At the r2SCAN on HSE06 geometries level, Cu on Hf's site in HfSiO4 (I41/amd) (charge -1, spin 1, about C2v symmetry, nucleus: O with 1 Si at 1.62 Å, 1 Cu at 2.18 Å and 1 Hf at 2.19 Å, 2.18 Å from the atom with the most spin, mean of 2 alike) (remark: in a test radical the isotropic part was over 25% off the all-electron value) shows an isotropic ¹⁷O hyperfine coupling a of -26.3 MHz and an axial ¹⁷O hyperfine coupling b (A∥ = a + 2b) of -6.19 MHz.